First-principles data

crystal & symmetry & system & theory & remark & photon energy of vertical emission on electron capture at charge +2, if radiative [eV] & Franck-Condon photoionization energy for electron release from charge +1 [eV] & vertical transition energy for radiative hole capture, initial charge state +1 [eV] & vertical absorption energy for exciting a valence band electron to the defect at charge +2 [eV] \\
\hline
diamond cubic Si & Fd-3m & Se on Si's site next to interstitial O, net spin 0 μB at charge +2 and 1 μB at charge +1 & HISS & such values missed their lab check & 0.52 & 0.82 & 0.60 & 0.90 \\